hydroxylated (001) surface of anatase TiO<sub>2</sub> with 4.7 terminal OH groups per nm², surface O atom (bonded to 2 Ti; 1.5 Å below the adsorbate-free surface's top heavy atom) beside intact adsorbed TiCl4, at a coverage of 0.78/nm²
functional: r²SCAN+rVV10
remark: the real surface's full reconstruction is left out; a bond of the surface opens
shortest bond length O-Ti: 1.77 Å
longest bond length O-Ti: 1.86 Å